Computed values

Crystal & Space group & Theory & Result \\
\hline
Sc6GeTe5 & C2/m & r²SCAN+rVV10 & elongation of the equilibrium morphology 1.02; Wulff shape flatness 1.01; percentage of total facet area from the dominant form in the equilibrium morphology 60 %; Wulff-averaged surface energy 0.65 J m⁻²; formation energy of a 5-nanometer particle -1.168 eV per atom; sphericity of the Wulff shape 0.83 \\
Sc₆SeS₅ & C2/m & r2SCAN & elongation of the equilibrium morphology 1; Wulff shape flatness 1; percentage of total facet area from the dominant form in the equilibrium morphology 67 %; Wulff-averaged surface energy 0.61 J m⁻²; formation energy of a 5-nanometer particle -1.954 eV per atom; sphericity of the Wulff shape 0.81 \\
ZnLa₂BaSe₅ & P2₁/c & r²SCAN+rVV10 & elongation of the equilibrium morphology 1.01; Wulff shape flatness 1.05; percentage of total facet area from the dominant form in the equilibrium morphology 17 %; Wulff-averaged surface energy 0.61 J m⁻²; formation energy of a 5-nanometer particle -1.835 eV per atom; sphericity of the Wulff shape 0.94 \\
TaNaCs₂Te₄ & Fddd & r²SCAN+rVV10 & elongation of the equilibrium morphology 1.6; Wulff shape flatness 1.02; Wulff-averaged surface energy 0.20 J m⁻²; formation energy of a 5-nanometer particle -0.865 eV per atom; sphericity of the Wulff shape 0.89 \\
Pd₂La & Pnma & r2SCAN & elongation of the equilibrium morphology 1.02; Wulff shape flatness 1.15; percentage of total facet area from the dominant form in the equilibrium morphology 23 %; Wulff-averaged surface energy 1.02 J m⁻²; formation energy of a 5-nanometer particle -0.620 eV per atom; sphericity of the Wulff shape 0.94 \\
Fe₆ZrYB₄ & Pmmm & r2SCAN & elongation of the equilibrium morphology 1.28; Wulff shape flatness 1.07; percentage of total facet area from the dominant form in the equilibrium morphology 31 %; Wulff-averaged surface energy 2.13 J m⁻²; formation energy of a 5-nanometer particle -0.068 eV per atom; sphericity of the Wulff shape 0.93 \\
Ba2LaC10O3 & P21/c & r2SCAN & elongation of the equilibrium morphology 1.13; Wulff shape flatness 6.48; percentage of total facet area from the dominant form in the equilibrium morphology 69 %; Wulff-averaged surface energy 0.64 J m⁻²; formation energy of a 5-nanometer particle -0.997 eV per atom; sphericity of the Wulff shape 0.54 \\
Bi₂Cd & Pnnm & r²SCAN+rVV10 & elongation of the equilibrium morphology 1.23; Wulff shape flatness 1.18; Wulff-averaged surface energy 0.46 J m⁻²; formation energy of a 5-nanometer particle 0.189 eV per atom; sphericity of the Wulff shape 0.92 \\